Simulation summary

Within r2SCAN, orthorhombic Ir3Si4 (Pnma) is found to have an elongation of the equilibrium shape of 1.18, a flatness of the equilibrium shape of 1.059, a share of the equilibrium shape on its main form of face of 36 %, a mean surface energy of the equilibrium shape of 1.79 J/m², a formation energy of a 5 nm particle of -0.497 eV per atom and a sphericity of the equilibrium shape of 0.92.
HfO2 (P42/nmc) was studied in r²SCAN+rVV10, where its elongation of the equilibrium shape equals 1, its flatness of the equilibrium shape equals 1.18, its share of the equilibrium shape on its main form of face equals 55 %, its mean surface energy of the equilibrium shape equals 1.602 J/m², its formation energy of a 5 nm particle equals -3.678 eV per atom and its sphericity of the equilibrium shape equals 0.91.